DFT results

r²SCAN+rVV10 gives TlSnSbO6 [P-421m] a density of 7.95 g/cm³ and a cohesive energy of 4.36 eV/atom. r²SCAN+D3 gives MgVO2(OH)2 [Cc] a density of 3.63 g/cm³ and an energy above competing phases of 4 meV/atom. r2SCAN meta-GGA predicts that Sr2CdGe [Fm-3m] has a density of 4.98 g/cm³, an energy above competing phases of 64 meV/atom, a cohesive energy of 2.64 eV/atom and a states at Fermi level of 0.09 per eV per atom. r²SCAN+rVV10 gives RbBiSe2 [R-3m] a density of 5.94 g/cm³, an energy above competing phases of -43 meV/atom and a cohesive energy of 3.11 eV/atom. r2SCAN meta-GGA gives Sc2Rh5AgB2 [P4/mmm] a density of 8.66 g/cm³, a cohesive energy of 5.69 eV/atom and a states at Fermi level of 0.069 per eV per atom. r²SCAN+U predicts that Tl7Fe2F11 [Amm2] has a density of 7.84 g/cm³ and an energy above competing phases of 36 meV/atom. GGA-PBEsol gives NaTl [Fd-3m] a density of 7.21 g/cm³ and a states at Fermi level of 0.33 per eV per atom. r²SCAN+rVV10 gives SiO2 [R-3m] a density of 2.30 g/cm³ and a cohesive energy of 6.52 eV/atom. Experiment gives SiO2 (amorphous, fused silica) a density of 2.21 g/cm³ (298 K). Experiment gives SiO2 (phase not stated) a cohesive energy of 6.43 eV per atom (heats of formation).